Computed values

- clean GaAs(110) surface under +3.0% in-plane strain, reaction Ga(CH3)3(g) → Ga(CH3)2* + CH3* (dissociative adsorption; Ga(CH3)2 goes to the As atom and CH3 to the Ga atom) at two bonded surface atoms (bare Ga and bare As), 1.44 nm² cell: RPBE//r2SCAN+rVV10 (remark: not checked against measurements) adsorption energy before reaction (negative if bound) 0.16 eV, reaction energy (from the separated reactants to the product) -0.21 eV
- amorphous multicomponent oxide with In, Ga and Zn cations in a mole ratio of 2:1:2, O atom (bonded to 1 In and 2 Ga; 3.19 Å from the defect) at an O vacancy (charge +2; the missing O was bonded to 2 In and 1 Ga; nearest metals Ga at 2.0 Å, In at 2.4 Å, In at 2.4 Å, Zn at 3.1 Å and Ga at 3.3 Å): r²SCAN (remark: not checked against measurements; a learned potential made the glass; without the cell's charged background, about 0.2 eV higher per unit of positive charge; with the core hole its sign may differ) initial-state O 1s binding-energy shift (relative to its element's mean in the defect-free film) 0.70 eV, initial-state O 1s binding-energy shift (relative to the same atom without the defect) 0.28 eV
- amorphous gallium-zinc oxide (5:1 Ga:Zn), Ga atom (bonded to 4 O; 3.75 Å from the defect) at an O vacancy holding two H (charge 0; as two H on metals; the missing O was bonded to 3 Ga; nearest metals Ga at 1.8 Å, Ga at 2.1 Å, Ga at 2.2 Å, Ga at 3.1 Å and Zn at 3.4 Å): r²SCAN (remark: such values missed their lab check; a learned potential made the glass) quadrupole coupling C_Q of ⁷¹Ga -16.3 MHz, field-gradient asymmetry η 0.72
- amorphous gallium-zinc oxide (1:2 Ga:Zn), O atom (neighbours Ga at 1.93 Å (which has 4 O), Ga at 1.97 Å (4 O), Zn at 2.05 Å (4 O), Ga at 2.08 Å (4 O); 2.69 Å from the defect) at an O vacancy (charge +2; the missing O was bonded to 2 Ga and 2 Zn; nearest metals Ga at 2.1 Å, Zn at 2.4 Å, Zn at 2.8 Å, Ga at 3.0 Å and Zn at 3.4 Å), 1 eV broadening, energy scale calibrated to ZnO's measured peak: LAK with a full core hole on r2SCAN geometries (remark: not checked against measurements; a learned potential made the glass; includes a lasting rearrangement of the glass) peak cross-section of the O K-edge absorption (1st of 3 peaks) 1.43 Mb, peak cross-section of the O K-edge absorption (2nd of 3 peaks) 1.17 Mb, peak cross-section of the O K-edge absorption (3rd of 3 peaks) 0.41 Mb
- a Ge dangling bond (backed by two Si and one Ge) near the interface of SiO2 on relaxed Si0.75Ge0.25(001), 0.9 Å into the Si0.75Ge0.25 from interface 1, total charge 0, reaction: Ge• + HF → Ge-F + H: r2SCAN+rVV10 (remark: one path at one site in one model; not checked against measurements) reaction energy from separated reactants to separated products 0.90 eV
- TaN in No. 189, interstitial B (Bᵢ) diffusion, at rest B takes a site of N and pushes that atom out, in the fastest direction, along [001]: RPBE + harmonic transition-state theory on rescaled r2SCAN geometries and vibrations (remark: not checked against measurements; one saddle of the network is mostly a move of host atoms, with an assumed prefactor; most of the impurity would be trapped at vacancies, so a measured diffusivity would be lower) log10 of the diffusivity in m²/s (100 °C) -47.7, log10 of the diffusivity in m²/s (400 °C) -29.2, log10 of the diffusivity in m²/s (800 °C) -20.7, activation energy of diffusion (Arrhenius slope at 400 °C) 3.07 eV, log10 of the diffusion prefactor D0 in m²/s (400 °C) -6.2
- interstitial C near the interface of nitrided SiO2 on the polar faces of 4H-SiC, 5.9 Å into the 4H-SiC from interface 1, the Si face, (0001), of 4H-SiC against nitrided SiO2, bonded to 1 C + 2 Si at charge +2, bonded to 1 C + 3 Si at charge -2: HSE (remark: one site in one model; its rebonding leaves an atom further out short of a bond) net spin moment (charge state -1) 1 μB, length of the C atom's shortest bond, to C (charge state -1) 1.406 Å, intrinsic atomic orbital (IAO) charge of the C atom (charge state -1) -0.70 e, largest Hirshfeld spin of one atom, on C (charge state -1) 0.36 μB
- W in Im-3m, Ar on W's site at the 1/2⟨111⟩ screw dislocation, Burgers vector 1/2⟨111⟩, line along ⟨111⟩, one defect per 8.2 Å of line: GGA-PBEsol distance from Ar to its nearest atom (at the core) 2.56 Å, Löwdin charge of Ar (at the core) 0.46 e, distance of its best site from the core's centre 1.2 Å, excess Voronoi volume of its best site in the clean core 3.4 %